Calculated properties

Ni6Sc2Si [C2/m, monoclinic] by BEEF-vdW (remark: doubtful: it includes the strain energy of another functional's geometry) → formation energy -0.52 eV per atom
HgMnTe2 [R-3m, rhombohedral] by DFT-r2SCAN (remark: doubtful: it includes the strain energy of another functional's geometry) → formation energy -0.25 eV per atom
Sc2SbS [R3m, rhombohedral] by mBEEF (remark: doubtful: it includes the strain energy of another functional's geometry) → formation energy -1.41 eV per atom
Mo4Al3TaNb8 [Pm-3m, cubic] by DFT-r2SCAN → formation energy -0.14 eV per atom
VTeSe4 [C2/m, monoclinic] by r2SCAN+D3(BJ) (remark: doubtful: it includes the strain energy of another functional's geometry) → formation energy -0.39 eV per atom
scheelite WCaO4 by vdW-DF-C09 (remark: doubtful: it includes the strain energy of another functional's geometry) → formation energy -2.91 eV per atom; vs measured: formation enthalpy -387 kcal/mol (298 K)
ZrSe2 [C2/m, monoclinic] by MACE-MPA-0 (machine-learned potential) → formation energy -1.21 eV per atom
ordered HfS0.5Se1.5 [P2/m, monoclinic], 2D sheet, 1 layer by r2SCAN+D3(BJ) → formation energy -1.55 eV per atom
Cu3TiHf [P4/nmm, tetragonal] by MACE-MPA-0 (machine-learned potential) → formation energy -0.13 eV per atom
Sn4PtS8Se2 [Cm], sheet, 1 layer by rVV10 → formation energy -0.37 eV per atom
SnMoS4 [Pmmn, orthorhombic] by DFT-HSE06 (remark: doubtful: it includes the strain energy of another functional's geometry) → formation energy -0.28 eV per atom
FeCs2H4 [I4/mmm, tetragonal] by DFT-r2SCAN (remark: doubtful) → formation energy 0.04 eV per atom
Mg2GeO4 [Cmc21, orthorhombic] by TPSS (remark: doubtful: it includes the strain energy of another functional's geometry) → formation energy -2.32 eV per atom
InAlPt2Pd4 [I4/mmm, tetragonal] by DFT-HSE06 → formation energy -0.65 eV per atom
Cu3Ca2 [P-3m1, trigonal] by DFT-HSE06 (remark: doubtful: it includes the strain energy of another functional's geometry) → formation energy -0.06 eV per atom
Y6Bi5Te [C2/m] by DFT-PBEsol → formation energy -1.06 eV per atom
Ga3CdZn2V [C2/m, monoclinic] by DFT-PBEsol → formation energy -0.07 eV per atom
Mo2W3Nb [P4/mmm, tetragonal] by r2SCAN+SOC (remark: doubtful: it includes the strain energy of another functional's geometry) → formation energy -0.06 eV per atom
Al3Co2Ru [P4/mmm, tetragonal] by MACE-MPA-0 (machine-learned potential) → formation energy -0.62 eV per atom
AlGa4Rh [I4/mcm, tetragonal] by PET-OMat-S (machine-learned potential) → formation energy -0.36 eV per atom
Sc3Lu5C6 [P1, triclinic] by r2SCAN+SOC (remark: doubtful: it includes the strain energy of another functional's geometry) → formation energy -0.61 eV per atom
BiCuAuIn [P3m1, trigonal] by DFT-PBEsol → formation energy -0.06 eV per atom
BiCdRbBr2Cl4 [C2, monoclinic] by PET-OMAD-S (machine-learned potential) → formation energy -1.25 eV per atom
ZrSHBr [R3m, rhombohedral], 2D sheet, 1 layer by r2SCAN+D3(BJ)-ATM → formation energy -1.45 eV per atom